Simulation summary

[r²SCAN on HSE06 geometries] monoclinic hafnium dioxide, Sr_Hf–W_Hf center, charge -2, spin 1, about C1 symmetry, nucleus: O with 2 Hf at 2.04 to 2.09 Å and 1 W at 2.08 Å, 2.08 Å from the atom with the most spin (remark: in a test radical the isotropic part was over 25% off the all-electron value): ¹⁷O A_iso = -1.76 MHz, anisotropic ¹⁷O hyperfine coupling constant b (A∥ = a + 2b) = -2.34 MHz
[DD-PBE0 on HSE06 geometries] monoclinic ZrO2 [P21/c], Mg on Zr's site next to Ta on Zr's site, charge 0, spin 1/2, about C1 symmetry, nucleus: O with 2 Zr at 2.02 Å and 1 Mg at 2.12 Å, 2.73 Å from the atom with the most spin (remark: this charge is never the stable one): ¹⁷O A_iso = -5.89 MHz, anisotropic ¹⁷O hyperfine coupling constant b (A∥ = a + 2b) = -6.56 MHz, nuclear quadrupole coupling constant of ¹⁷O = 1.10 MHz, spin-up minus spin-down electron count in the atom's Voronoi cell = 0.037 electrons